r2SCAN predicts that monoclinic HoCa2SbO6 in Pc (remark: 4f moments left out) has a net magnetization of 0.00 μ_B/atom. r2SCAN gives monoclinic IrScCu2S4 in Pm a net magnetization of 0.00 μ_B/atom. HSE06 gives monoclinic SbAsO4 in P21/m a net magnetization of 0.00 μ_B/atom. r2SCAN+rVV10 predicts that tetragonal Ag2BaNa2Se3 in P-4m2 has a net magnetization of 0.00 μ_B/atom. r2SCAN gives Nd2Pb2O7 pyrochlore (remark: 4f moments left out) a net magnetization of 0.00 μ_B/atom. PBE predicts that tetragonal BiYTe in P4/nmm has a net magnetization of 0.00 μ_B/atom. r2SCAN+U predicts that rhombohedral CoNiO2 in R-3m has a net magnetization of 0.25 μ_B/atom. r2SCAN+rVV10 gives trigonal In3Pd2 in P-3m1 a net magnetization of 0.00 μ_B/atom. r2SCAN+rVV10 predicts that rhombohedral InKP2S6 in R3 has a net magnetization of 0.00 μ_B/atom. r2SCAN+D3 predicts that tetragonal KSb4F13 in I4/m has a net magnetization of 0.00 μ_B/atom. r2SCAN gives rhombohedral AuBaRa in R3m a net magnetization of 0.00 μ_B/atom. r2SCAN predicts that orthorhombic V2C (divanadium carbide) in Pnnm has a net magnetization of 0.00 μ_B/atom. r2SCAN gives LiScSe2 in P-3m1 a net magnetization of 0.00 μ_B/atom. r2SCAN predicts that rhombohedral InLaO2 in R-3m has a net magnetization of 0.00 μ_B/atom. r2SCAN+rVV10 gives monoclinic Bi2Ba in P21/m a net magnetization of 0.00 μ_B/atom. r2SCAN gives monoclinic ZrPrO2N in P21/c (remark: 4f moments left out) a net magnetization of 0.00 μ_B/atom. r2SCAN+rVV10 gives stibiotantalite (TaSbO4) a net magnetization of 0.00 μ_B/atom. rev-vdW-DF2 gives trigonal MoMgTe2Br2 in P3m1 a net magnetization of 0.00 μ_B/atom. r2SCAN predicts that LiOs2Si in Fm-3m has a net magnetization of 0.00 μ_B/atom. r2SCAN gives orthorhombic Au2PdNb in Pmmn a net magnetization of 0.00 μ_B/atom. r2SCAN predicts that cubic Ba2LiNaF6 in Fm-3m has a net magnetization of 0.00 μ_B/atom. r2SCAN gives orthorhombic NbAgK2O4 in Pmm2 a net magnetization of 0.00 μ_B/atom. r2SCAN gives Nb2FeH2 in I4/mmm a net magnetization of 0.00 μ_B/atom. r2SCAN+rVV10 predicts that ErNiSi2 in Cmcm (remark: 4f moments left out) has a net magnetization of 0.00 μ_B/atom.